Simulation summary

## LiSeAsS [Pm, No. 6]
DFT (PBEsol) results
mean shortest distance from As to any other atom: 2.200 Å